According to r²SCAN ΔSCF on r²SCAN+rVV10 geometries, a surface Ta atom (bonded to 5 N, and to N of the adsorbate; 0.6 Å below the adsorbate-free surface's top heavy atom; one of 2 alike) beside intact adsorbed SiMe2(NMe2)2 on distorted, bare (100) slab of cubic TaN (coverage 0.65 per nm²) (remark: its lab check passed, but had no case like this; the thin slab distorts; the surface is metastable, as it has a lower form; partly dissociated, with a bond stretched by over 18%; the slab is probably too thin, so it may be 0.4 eV off) has a XPS chemical shift of Ta 4f7/2 from the substrate component of -0.17 eV, a Ta 4f7/2 BE shift from the substrate line (initial-state part only) of -0.29 eV and a core-hole screening contribution to the Ta 4f7/2 BE shift relative to the substrate signal of 0.12 eV.